DFT results

Q: What does WC give for TaPbS₂ (space group No. 194) (remark: doubtful)?
A: The density of states within about 0.4 eV of the Fermi level is 0.332 states/eV per atom.